TaIrO4 (space group C2/m), (100) surface, 5.9 Å film; HSE; EA 4.7 eV
PPdSc (010) surface (space group Pnma), 7.6 Å thick film; MVS; EA 3.7 eV
Mg2CdZnSe4 (space group I-42m), (100) surface, 11.8 Å film; WC; EA 5.2 eV
In2B2As3Sb (space group Cm), (010) surface, 5.6 Å film; HSE (remark: doubtful); EA 4.8 eV
AlSCl (space group P3m1), sheet, 3 layers; r2SCAN+D3(BJ) (remark: doubtful); EA 7.1 eV
BrIKRb (110) surface (space group P4/mmm), 3.5 Å thick film; LDA; EA 1.9 eV
As2Ga5P3 (100) surface (space group Imm2), 7.8 Å thick film; HSE; EA 3.8 eV
rubidium bisulfide (RbHS) (space group Cmcm), (100)-oriented surface, 7.3 Å thick film; HSE; EA 1.1 eV
YTlSSe (space group P63mc), (11-20) surface, 10.1 Å film; HISS; EA 2.1 eV
F8Ni2Pt (001) surface (space group C2/m), 8.3 Å thick film; r2SCAN+rVV10 (remark: not the ground state); EA 5.5 eV
CdSSe2Zn2 (100) surface (space group I-4m2), 6.0 Å thick film; HSE; EA 3.6 eV
HfO8SiTi2 (100) surface (space group Cmm2), 9.6 Å thick film; r2SCAN+D3(BJ); EA 6.0 eV